Computed values

formula, space group, system, functional, remark, substitution energy [eV]
scandium niobium silicide (Sc2NbSi2), "P4/mbm, #127", "substitutional Zr impurity at the Nb site, 1 in every 6 substituted", MS-B86bl, doubtful: it includes the strain energy of another functional's geometry, -0.2
ordered CaMg0.5Zn0.5Bi2, "C2, #5", "substitutional Ga impurity at the Zn site, 1 in every 4 substituted", r2SCAN, -, 0.6
HgZn5Se3Te3, Cm, "Cl substituting for Te (site 2 of 3), 1 in 9", r2SCAN, doubtful, 0.3
BrI2PZn3, "Pm, #6", "substitutional Se impurity at the P site, 1 in every 4 substituted", HSE06, doubtful: it includes the strain energy of another functional's geometry, 0.8
magnesium nickel boride (Mg2Ni3B), "R-3m, #166", "substitutional Au impurity at the Ni site, 1 in every 12 substituted", PBEsol, -, 0.2
ordered In0.5Al0.5P0.75As0.25, "Fmm2, #42", "substitutional Sn impurity at the As site, 1 in every 4 substituted", PBEsol, -, 2.0
CSSc2, "P63/mmc, #194", "substitutional As impurity at the S site, 1 in every 8 substituted", SevenNet-0 (machine-learned potential), -, 2.0
intermetallic Ca2YPt9, "C2/m, #12", "substitutional Sc impurity at the Ca site, 1 in every 6 substituted", HSE06, -, -0.3
Cd2MgSTe2, "P3m1, #156", "substitutional Hg impurity at the Cd site (next to 3 S and 1 Te), 1 in every 8 substituted", LDA, doubtful: it includes the strain energy of another functional's geometry, 0.7
strontium tantalum niobium oxide (Sr2TaNb4O9), "P4/mmm, #123", "substitutional Se impurity at the O site (next to 2 Ta), 1 in every 18 substituted", PBEsol, -, 4.2
intermetallic TiNiCuZn, "F-43m, #216", "substitutional Cd impurity at the Cu site, 1 in every 8 substituted", r2SCAN, -, 1.0
ordered Cs0.6Li0.4Br, "Cm, #8", "substitutional I impurity at the Br site (3-fold site), 1 in every 15 substituted", LDA, doubtful: it includes the strain energy of another functional's geometry, 0.6
BaCaLa2Rh, P2/m, "Sr substituting for Ca, 1 in 6", PET-OMAD-S (machine-learned potential), -, 0.3
ordered HfPtSe1.5Te2.5, "P1, #1", "substitutional vanadium impurity at the Pt site (site 2 of 2), 1 in every 4 substituted", SOGGA, doubtful: it includes the strain energy of another functional's geometry, 0.4
TiCr2, Fd-3m, "Lu substituting for Ti, 1 in 8", PBEsol, -, 1.5
Cu2Al2S3Se, C2, "Zn substituting for Al, 1 in 8", PET-OMat-S+D3(BJ) (machine-learned potential), -, 0.9